Calculated properties

| Compound | Symmetry | Case | Method | Remark | Result |
|---|---|---|---|---|---|
| Sn2PbCdS4 | P4/mmm | - | LAK | - | density of electronic states g(E) within roughly 0.4 eV on either side of the Fermi level 0.096 states/eV per atom |
| FeLiO3 | P1 | - | OFR2 | not the ground state | max. atomic spin moment ms 2.188 μ_B |
| Al5PAsSb3 | Imm2 | - | SG4 | - | calculated smallest valence-to-conduction band gap at the same k-point 0.832 eV |
| tetragonal AlPt3 | P4/mbm | Rh(Pt) (site 3 of 3), substituted fraction x = 1/24 | r²SCAN | - | substitutional energy 0.23 eV |
| Co2Sr3O4Cl2 | I4/mmm | (101) slab, slab thickness = 7.6 Å | PBEsol | - | net magnetization 0.42 μ_B/atom |
| Al3Ga3In2As8 | R3m | C(As) (site 5 of 8), 4.17% C substitution | r²SCAN | - | cell parameter a 4.052 Å; c lattice constant 79.59 Å; doped-site bond distance d_avg, averaged over the 4 nearest neighbours 2.187 Å; change in average atomic volume -2.471 % |
| PdV | P4/mmm | (110) slab, slab thickness = 7.5 Å | r²SCAN | - | net magnetization 1.28 μ_B/atom |
| Sr2NiF6 | P-3m1 | - | HSE06 | - | c44 36.29 GPa; max. atomic spin moment ms 1.788 μ_B; Hill-averaged Poisson ratio 0.310; isotropic aggregate VP 5.155 km/s; aggregate shear-wave velocity VS 2.704 km/s; Debye temperature ΘD from the average sound velocity 384.6 K |